With HSE06, we obtain for Ag2ZnSiS2TeSe in Cm a volume of 24 Å³/atom.
With PET-MAD-S 1.6 (machine-learned potential), we obtain for C40 TiSi2 (remark: without LO-TO splitting) a highest zone-center phonon of 386 cm-1.
With PBEsol, we obtain for AgAlO2 in Pna21 (+2.4% shear strain between [001] and [010]) (remark: doubtful) a mean electronic relative permittivity of 4.510 and a long-wavelength refractive index (mean over directions) of 2.124.
With SCAN, we obtain for AlSnTe3 in P-31m a hole mass (harmonic mean over directions) of 0.518 m_e.
Calculations on Rh5Zn in Cmmm with r²SCAN (remark: without LO-TO splitting) yield a highest zone-center phonon of 230 cm-1.
Experiment gives CaSeO4 (phase not stated) a formation enthalpy of -265.25 kcal/mol (298 K). Calculations on CaSeO4 in Pmn21 with r²SCAN yield a formation energy of -1.8 eV/atom.
With TASK, we obtain for CsKS in F-43m an electron effective mass of 0.44 m_e.
With HSE06, we obtain for BaSr2MgO in P4/mmm a density of states within about 0.4 eV of the Fermi level of 0.531 states/eV per atom, a shear modulus (Hill average) of 20.09 GPa, a Young's modulus (Hill average) of 49.30 GPa, a highest zone-centre vibration of the computed cell of 199.7 cm⁻¹, a Poisson's ratio (Hill average) of 0.227 and a longitudinal speed of sound in a polycrystal of 3.931 km/s.
Calculations on Bi2S2Te in I4/mmm with LDA yield a volume of 26 Å³/atom.
Calculations on CuAsS in P-3m1 with WC yield a density of states within about 0.2 eV of the Fermi level of 0.283 states/eV per atom.
With rVV10, we obtain for PbZn2SeTe2 in P3m1 a calculated band gap of 0.0 eV.
With r²SCAN, we obtain for InAl3 in Cmmm a resistivity at 300 K of 5 μΩ cm.
Calculations on MgCd2ZnO4 in R3m with PBEsol yield an elastic constant C44 of 15.04 GPa, a Poisson's ratio (Hill average) of 0.405, a longitudinal speed of sound in a polycrystal of 5.026 km/s, a transverse speed of sound in a polycrystal of 2.012 km/s and an elastic Debye temperature of 282.4 K.
With OFR2, we obtain for Hf3Ge3N8 in R-3m a volume of 12 Å³/atom.
With PET-MAD-S 1.6 (machine-learned potential), we obtain for K5H3F2 in C2/m a bulk modulus of 20 GPa.
With PBEsol, we obtain for Cd4Hg2Se2TeS3 in C2 (under an applied pressure of 2 GPa) (remark: without LO-TO splitting) a highest zone-center phonon of 286 cm-1.
With PET-OMat-S (machine-learned potential), we obtain for Rh2Sn3Ge in Fmm2 (in the unit cell of Rh2InSn3) a lowest optical phonon at the zone centre (negative if imaginary) of -42.27 cm⁻¹.
Calculations on La2Au4ZnGaIn2 in C222 with HISS yield a calculated band gap of 0.0 eV.
Calculations on Pd3Cu2Ge in Cmmm (uniaxially strained by -2% along [010]) with HSE06 yield a lowest optical phonon at the zone centre (negative if imaginary) of 88.27 cm⁻¹.
With BLYP, we obtain for Mo3W in Pm-3n (in the unit cell of Ta3W) (remark: doubtful) a density of states within about 0.2 eV of the Fermi level of 0.586 states/eV per atom.
Calculations on MnSF in P3m1 with rVV10 (remark: not the ground state) yield an elastic constant C33 of 34.52 GPa, an elastic constant C44 of 5.72 GPa, a largest spin moment on one atom of 3.712 μB, a shear modulus (Hill average) of 7.15 GPa, a Young's modulus (Hill average) of 20.20 GPa and a Poisson's ratio (Hill average) of 0.413.
Calculations on Ba2AsTaO6 in Fm-3m with OFR2 yield a hole mass (harmonic mean over directions) of 0.318 m_e.
With PBEsol, we obtain for Cs2ZrCl6 in P-3m1 a lowest optical phonon at the zone centre (negative if imaginary) of 40.94 cm⁻¹, a mean electronic relative permittivity of 3.184, a long-wavelength refractive index (mean over directions) of 1.784 and a birefringence (extraordinary less ordinary index) of -0.032.
Calculations on TiWO5 in Amm2 with HSE06 (remark: doubtful) yield a calculated smallest direct gap of 1.198 eV.
Calculations on Na2TeCl4I2 in I4/m with PBEsol (remark: doubtful) yield an electron effective mass of 0.11 m_e.
Calculations on rutile SnO2 in P42/mnm (+1.6% uniaxial strain along [110]) with BEEF-vdW yield a lowest optical phonon at the zone centre (negative if imaginary) of 116.5 cm⁻¹.
With rVV10, we obtain for Pt3SSe2Te3 in P3m1 a lattice constant a of 3.959 Å, a lattice constant c of 15.67 Å, a density of 9.043 g/cm³ and a mean distance to the nearest neighbour of 2.637 Å.
Calculations on VMo3N4 in P-6m2 (+2.4% shear deformation between [0001] and [1-100]) with PBEsol yield a resistivity at 300 K of 19 μΩ cm.
Calculations on Pb4SnS4Se in R-3m (biaxially strained by +1% in the (0001) plane) with PET-MAD-S 1.6 (machine-learned potential) yield an energy relative to the unstrained cell of 1.176 meV/atom and a mean in-plane stress, positive in tension of 0.698 GPa.
With MGGAC, we obtain for SnIn2Te4 in R-3m a calculated band gap of 0.0 eV.
With r²SCAN, we obtain for Ba2Zn4AlGaGe2 in Amm2 (on the lattice of Ba2Zn4AlGaSn2) a mean distance to the nearest neighbour of 2.866 Å and a mean distance from the Ge site to its 5 nearest neighbours of 2.740 Å.
Calculations on RbCu4P3 in R-3m with r²SCAN yield a volume of 18 Å³/atom.